{"formula": "T-phase (P42/nmc) Hf0.5Zr0.5O2 (110) film with 2 layers of metal ions and vacuum on both sides", "case": "hkl referred to a 3.6×3.6×5.2 Å cell, Hf/Zr alternating planes, in-plane cell optimized but areas taken as cut, clean surfaces", "xc": "PBEsol on r2SCAN+rVV10 geometries", "remark": "not checked against measurements; the film left that phase as it relaxed, and what it became depends on the search", "surface excess energy per unit area relative to the parent crystal, averaged over both sides [J/m^2]": 0.686, "ΔE_tot w.r.t. the bulk P21/c phase [meV per cation]": 668.1, "abs(E_vac(top face) − E_vac(bottom face)) [eV]": 0.00}